Simulation summary

Au1 La1 Se2 (space group Pbcm) was studied in r2SCAN+rVV10, where its abs(C_Q) for Au equals 529 MHz and its Au NQR frequency ν_NQR (highest line) equals 274 MHz.
Within r²SCAN, Ir1 Pt1 Zr4 (space group P4/mcc) is found to have an abs(C_Q) for Ir of 460 MHz, an Ir NQR frequency ν_NQR (highest line) of 230 MHz, an EFG tensor eigenvalue V_zz for Pt of -9.09 ×10²¹ V/m² and a quadrupole asymmetry parameter for platinum of 0.00.
Ba2 Ir1 O4 (space group I4/mmm) was studied in r²SCAN, where its abs(C_Q) for Ir equals 327 MHz and its Ir NQR frequency ν_NQR (highest line) equals 163 MHz.
As2 Au1 Sr1 (space group Cmcm) was studied in r²SCAN, where its abs(C_Q) for Au equals 155 MHz and its Au NQR frequency ν_NQR (highest line) equals 88.3 MHz.
Hg1 Mn1 O6 Te1 (space group P312) was studied in r2SCAN+U, where its abs(C_Q) for Mn equals 8.17 MHz and its Mn NQR frequency ν_NQR (highest line) equals 2.45 MHz.
Within r²SCAN, Au2 Ca2 Hg3 (space group Cmmm) is found to have an abs(C_Q) for Au of 350 MHz and an Au NQR frequency ν_NQR (highest line) of 179 MHz.
Within r²SCAN, Au1 Ir1 S2 (space group R-3m) is found to have an abs(C_Q) for Ir of 287 MHz and an Ir NQR frequency ν_NQR (highest line) of 144 MHz.
Within r²SCAN, Ir1 Nb2 Pd1 (space group P4/mmm) is found to have an abs(C_Q) for Ir of 75.9 MHz and an Ir NQR frequency ν_NQR (highest line) of 37.9 MHz.
Al1 In2 Ir2 Ni1 Ti3 (space group Amm2) was studied in r²SCAN, where its abs(C_Q) for Ir equals 476 MHz and its Ir NQR frequency ν_NQR (highest line) equals 251 MHz.
Within r²SCAN, La2NiIrZn4 (space group Amm2) is found to have an abs(C_Q) for Ir of 737 MHz and an Ir NQR frequency ν_NQR (highest line) of 401 MHz.
Within r²SCAN, Ca1 Ir1 N1 P1 (space group P4/nmm) is found to have an abs(C_Q) for Ir of 87.4 MHz and an Ir NQR frequency ν_NQR (highest line) of 43.7 MHz.
Au1 La1 O3 (space group P21/m) was studied in r²SCAN, where its abs(C_Q) for Au equals 244 MHz and its Au NQR frequency ν_NQR (highest line) equals 131 MHz.
Au1 Cu2 Ge1 Se4 (space group I-42m) was studied in r²SCAN, where its abs(C_Q) for Au equals 100 MHz and its Au NQR frequency ν_NQR (highest line) equals 50.0 MHz.
Li1 Na4 O6 Os1 (space group C2/m) was studied in r²SCAN, where its abs(C_Q) for Os equals 205 MHz and its Os NQR frequency ν_NQR (highest line) equals 108 MHz.
F6 Hg1 Li1 Rh1 (space group P-31c) was studied in r²SCAN, where its abs(C_Q) for Hg equals 46.1 MHz and its Hg NQR frequency ν_NQR (highest line) equals 23.1 MHz.
Within r2SCAN+rVV10, HgC3NH4Br2 (space group P-1) is found to have an abs(C_Q) for Hg of 371 MHz and a Hg NQR frequency ν_NQR (highest line) of 188 MHz.
TaMoPt2 (space group I4/mmm) was studied in r²SCAN, where its abs(C_Q) for Mo equals 0.131 MHz, its Mo NQR frequency ν_NQR (highest line) equals 0.039 MHz, its EFG tensor eigenvalue V_zz for Pt equals -13.0 ×10²¹ V/m² and its quadrupole asymmetry parameter for platinum equals 0.00.
As1 Au1 Cu2 S4 (space group I-42m) was studied in r²SCAN, where its abs(C_Q) for Au equals 165 MHz and its Au NQR frequency ν_NQR (highest line) equals 82.4 MHz.
Ir4 Sr3 Zn4 (space group I-43m) was studied in r²SCAN, where its abs(C_Q) for Ir equals 474 MHz and its Ir NQR frequency ν_NQR (highest line) equals 237 MHz.
Al1 Ir1 Pt1 Ti1 (space group I-4m2) was studied in r²SCAN, where its abs(C_Q) for Ir equals 151 MHz, its Ir NQR frequency ν_NQR (highest line) equals 75.7 MHz, its EFG tensor eigenvalue V_zz for Pt equals 2.09 ×10²¹ V/m² and its quadrupole asymmetry parameter for platinum equals 0.00.
Within r²SCAN, Ga1 Ir1 Sc1 (space group Pnma) is found to have an abs(C_Q) for Ir of 529 MHz and an Ir NQR frequency ν_NQR (highest line) of 278 MHz.
Au1 Cu4 Zn8 (space group I4/mmm) was studied in r²SCAN, where its abs(C_Q) for Au equals 18.2 MHz and its Au NQR frequency ν_NQR (highest line) equals 9.12 MHz.
Within r²SCAN, Fe6NiIr (space group Cmmm) is found to have an abs(C_Q) for Ir of 232 MHz and an Ir NQR frequency ν_NQR (highest line) of 118 MHz.
Os1 Pt1 Sb2 Ti2 (space group I-42d) was studied in r²SCAN, where its abs(C_Q) for Os equals 28.3 MHz and its Os NQR frequency ν_NQR (highest line) equals 14.1 MHz.
Au1 In1 La2 Ru1 (space group P21/m) was studied in r²SCAN, where its abs(C_Q) for Au equals 273 MHz and its Au NQR frequency ν_NQR (highest line) equals 156 MHz.
Within r2SCAN+rVV10, BaIrAuSb2 (space group P4/nmm) is found to have an abs(C_Q) for Ir of 188 MHz, an Ir NQR frequency ν_NQR (highest line) of 93.9 MHz, an EFG tensor eigenvalue V_zz for Au of -9.57 ×10²¹ V/m², a quadrupole asymmetry parameter for gold of 0.00, an abs(C_Q) for Au of 127 MHz and an Au NQR frequency ν_NQR (highest line) of 63.3 MHz.
Within r²SCAN, Ir1 Li2 Pd1 Sc2 Sn2 (space group P-4m2) is found to have an abs(C_Q) for Ir of 40.6 MHz and an Ir NQR frequency ν_NQR (highest line) of 20.3 MHz.
Au1 Ba1 La1 Se3 (space group P21/m) was studied in r2SCAN+rVV10, where its abs(C_Q) for La equals 14.2 MHz, its La NQR frequency ν_NQR (highest line) equals 2.79 MHz, its EFG tensor eigenvalue V_zz for Au equals 10.8 ×10²¹ V/m², its quadrupole asymmetry parameter for gold equals 0.20, its abs(C_Q) for Au equals 143 MHz and its Au NQR frequency ν_NQR (highest line) equals 72.1 MHz.
Br3 Cs1 Hg1 (space group P3121) was studied in r2SCAN+rVV10, where its abs(C_Q) for Hg equals 302 MHz and its Hg NQR frequency ν_NQR (highest line) equals 152 MHz.
Al2 Au1 Ru1 (space group Cmmm) was studied in r²SCAN, where its abs(C_Q) for Au equals 290 MHz and its Au NQR frequency ν_NQR (highest line) equals 164 MHz.
Au1 Cs1 S2 Se1 (space group C2/c) was studied in r2SCAN+rVV10, where its abs(C_Q) for Au equals 727 MHz and its Au NQR frequency ν_NQR (highest line) equals 364 MHz.
Within r²SCAN, Al2 Au1 La1 Pd1 (space group P4/nmm) is found to have an abs(C_Q) for Au of 119 MHz and an Au NQR frequency ν_NQR (highest line) of 59.4 MHz.